Computed values

HSE06 predicts that strontium thiogallate [I422] has a calculated energy band gap of 3.89 eV. In the lab, SrGa2S4 (orthorhombic, Fddd) shows a band gap of 4.4 eV.

LDA gives Ca3Pd2Ag (110) [P4/mmm] (10.0 Å thin film) (remark: doubtful: it includes the strain energy of another functional's geometry) a surface energy γ of 0.81 J/m².

LDA gives SrPtAl2Si [I4mm] a density of states N(E) averaged over approximately E_F ± 0.4 eV of 0.352 states/eV per atom.

vdW-DF3-opt1 predicts that MgLaRhSi2 (100) [I-4m2] (10.3 Å thin film) has a work function of 3.82 eV.

SCAN+rVV10 gives a chlorine-on-oxygen substitution (Cl_O) in Ba2TiMoO6 [I4/mmm] (1/18 substitution) a density of states N(E) averaged over approximately E_F ± 0.4 eV of 0.394 states/eV per atom.

PET-OMat-S (machine-learned potential) gives Ag2GeS2Te [Cmc21] an E_form of -0.18 eV atom⁻¹.

GGA-PBEsol gives the (110) surface of CsCl-type CsH [Pm-3m] (13.1 Å film) a VBM depth below vacuum of 2.81 eV.

GGA-PBEsol gives CaZnSiGeN4 [I-4] a Debye temperature derived from elastic moduli of 539.2 K.

r²SCAN gives a cobalt-on-molybdenum substitution (Co_Mo) in MoNi3 [P6_3/mmc] (1/6 substitution) (remark: doubtful) a M_tot per cell of 2.682 μ_B.

r²SCAN+D4 predicts that a selenium-on-phosphorus substitution (Se_P) (site 1 of 6) in Ga7P6As [Cm] (1/12 substitution) (remark: doubtful: it includes the strain energy of another functional's geometry) has an energy of substitution of 0.94 eV.

HSE06 predicts that Zr substituting for Sn in rutile SnO2 [P42/mnm] (1 in 8) has a calculated max. energy gap near E_F of 3.233 eV and a calculated HOMO-LUMO gap of 3.233 eV. Experimentally, SnO2 (P42/mnm) has a band gap of 3.5 eV (n-type electrode).

r²SCAN predicts that YSc4AlN6 [C2/m] has a lattice constant a of 10.04 Å, a cell parameter along the b axis of 4.552 Å, a c of 6.381 Å, a density of 4.554 g/cm³, a ⟨d_NN⟩ of 2.194 Å and a ∠(a, c) of the conventional cell of 108.3 °.

r²SCAN gives BaCaAl4O8 [Pm] a volume per atom of 11.3 A^3/atom.

GGA-PBEsol gives an aluminum-on-cadmium substitution (Al_Cd) in CdZn2Se3 [I-4m2] (1/5 substitution) an energy of substitution of 0.55 eV.

TASK gives a neutral Se vacancy (next to 1 Ga and 3 Rh) in a sheet of RhGaSe3 (20-atom cell) (remark: doubtful) a VBM depth below vacuum of 5.22 eV.

HSE06 gives a molybdenum-on-iridium substitution (Mo_Ir) (site 2 of 2) in TaIr [Pmma] (1/12 substitution) (remark: doubtful: the cell, or its vacuum, may be too small for this result) a density of states N(E) averaged over approximately E_F ± 0.4 eV of 0.503 states/eV per atom.

HSE06 predicts that TiRuRhAl (110) [F-43m] (4.3 Å thin film) has a calculated energy band gap of 0.00 eV.

rVV10 gives a two-dimensional structure of MgMn2Cl6 [C2/m] (1 ML) (remark: not the ground state) a total magnetic moment per atom of 1.11 Bohr magnetons per atom.

GGA-PBEsol gives CaLaZnIn [F-43m] an elastic stiffness c44 of 37.03 GPa, a Poisson's ratio (Hill) of 0.254, an isotropic aggregate V_P of 3.882 km/s, a polycrystalline transverse sound velocity of 2.229 km/s and a Debye temperature derived from elastic moduli of 246.3 K.

r²SCAN gives Bi6O3GeS5 [Cm] (distant dopant pair) (remark: doubtful: it includes the strain energy of another functional's geometry) a defect–defect interaction energy (negative if attractive) of -0.872 eV.

optB88-vdW predicts that La6AlSb2 [P-62m] (remark: doubtful: it includes the strain energy of another functional's geometry) has an E_form of -0.67 eV atom⁻¹.

WC gives PtNi2CuAl2 (110) [P4mm] (4.1 Å thin film) a density of states N(E) averaged over approximately E_F ± 0.2 eV of 0.718 states/eV per atom.

r²SCAN predicts that FeIrB [Fdd2] has a density of states N(E) averaged over approximately E_F ± 0.4 eV of 0.472 states/eV per atom, a spin polarization P close to the Fermi level of -54.03 % and a maximum spin magnetic moment on a single atom of 2.971 μ_B.

GGA-PBEsol predicts that a manganese-on-cobalt substitution (Mn_Co) (site 2 of 2) in Fe3Co4 [R-3m] (1/16 substitution) has a density of states N(E) averaged over approximately E_F ± 0.4 eV of 0.910 states/eV per atom, a spin polarization P close to the Fermi level of -42.65 %, a M_tot per cell of 59.31 μ_B and a maximum spin magnetic moment on a single atom of 2.732 μ_B.